Calculated properties

| Crystal | Space group | Theory | Bulk modulus [GPa] |
|---|---|---|---|
| PtCu2Al4 | Cmmm | PBEsol | 138 |
| Y3Au2Ga | P4/mmm | PBEsol | 87 |
| ZnC2N2S2 | C2/m | rVV10 | 24 |
| Cs6B2AsP3 | P1 | MACE-MPA-0 (machine-learned potential) | 12 |